Calculated properties

- aniline/Ni(111) (clean surface), molecularly adsorbed at 1.20 per nm²: vdW-DF2 shortest N_ads–Ni_surf bond distance 2.18 angstrom
- CH3CH2NHCH3* on the Ni-terminated δ-Ni2Si(100) surface (axes b < a < c): rev-vdW-DF2 smallest bond length between N of the adsorbate and Ni of the surface 2.02 angstrom, adsorbate C–C bond length 1.51 angstrom, largest C-N bond length inside the adsorbate 1.49 angstrom